First-principles data

gaseous Ru(CO)3(OH2), name: aquatricarbonylruthenium | ωB97M-V without VV10//ωB97X-D3(BJ) (remark: not checked against measurements) | average static electronic dipole polarizability 14.0 Å³
second intermediate in the aqueous cleavage of the Si-N bond of SiF3-N(SiH3)2 (a cluster model of silicon nitride) by water (helped by NH4⁺), 3 further explicit waters, etchant at 1 mol/L, associative path; at this point: adduct | B3LYP-D4/C-PCM | length of the Si–N bond to the leaving group 1.741 angstrom | d(Si–O) of the new bond 1.690 angstrom | ∠(new bond, bond to LG) 124 degrees
pristine (010) facet of Pnma NiSi (smallest lattice constant b), C atom (bonded to 2 F and C, and to Si of the surface; one of 2 alike) of intact adsorbed hexafluorobutadiene, coverage 0.89 per nm² | PBEsol ΔSCF on r²SCAN+rVV10 geometries (remark: not checked against measurements; the thin slab distorts; the surface is metastable, as it has a lower form; at best metastable, as a reacted form is lower) | C 1s XPS chemical shift vs. C bonded to 2 F and C in C4F6 vapor with the adsorbate-free substrate's work function added -2.96 eV
a free-standing (101) film of 6 cation layers cut from polar orthorhombic (Pca21) HfO2, polar axis c, 1×2 cell, with 1 × (O²⁻ added on the positive face and O²⁻ taken off on the negative face) per 73 Å² cell | HSE06 on r²SCAN+rVV10 geometries (remark: not checked against measurements; the k-mesh can miss a band edge) | EA (bulk band edge, positive polar face) 1.68 eV | bulk-based EA of the negatively polarized surface 1.37 eV
interstitial H in amorphous In-Ga-Zn oxide (In:Ga:Zn = 4:1:1), mean over samples, Fermi level at the conduction band minimum, against ½H2 | HISS (remark: a learned potential made the glass; the activation energy is too high, to judge by measurements) | E_form,min + E_mig (long-range), charge +1 0.36 eV
gas-phase dissociative ionization e⁻ + WOCl4(SMe2) → WOCl3(SMe2)⁺ + Cl + 2 e⁻ | ωB97M-V//ωB97X-D3(BJ) (remark: not checked against measurements) | 0 K thermochemical limit for the reaction 10.05 eV
amorphous In-Ga-O with In:Ga = 1:1, O atom (bonded to 1 In and 2 Ga; 3.88 Å from the defect) at interstitial H (charge +1; as a hydroxyl; nearest metals Ga at 2.4 Å, In at 2.7 Å, Ga at 2.8 Å, In at 2.9 Å and In at 3.1 Å) | r2SCAN (remark: not checked against measurements; a learned potential made the glass; includes a lasting rearrangement of the glass; without the cell's charged background, about 0.2 eV higher per unit of positive charge; with the core hole its sign may differ) | initial-state O 1s core-level binding energy shift relative to the O average in the defect-free film 0.40 eV | initial-state O 1s core-level binding energy shift relative to the same atom in the defect-free structure 0.07 eV
a-SiO2 with a surface OH coverage of 4.1 per nm², reaction [C7H17NO2Si]H* + MoO2Cl2 → [C7H17NO2Si]MoO2Cl* + HCl at a full inhibitor layer of (3-aminopropyl)triethoxysilane (bound by APTES + H* → SiC7H18NO2* + C2H6O; 1.4 per nm²), less one molecule per cell,, 1.45 nm² cell, gas at 10 Pa | transition-state theory on rev-vdW-DF2//r²SCAN+rVV10 (remark: not checked against measurements; one patch of a glass that a learned potential made; the slab has a lower form; with estimated vibrations) | Arrhenius activation energy Ea with the adsorbed state as initial state, T = 400 °C 1.21 eV | log10 of the surface reaction rate constant relative to the adsorbed state, k in s⁻¹, T = 400 °C 5.0 | log10 of the rate constant of the reverse reaction in s⁻¹ at 400 °C 11.8 | base-10 logarithm of the reactive sticking coefficient, 400 °C -6.5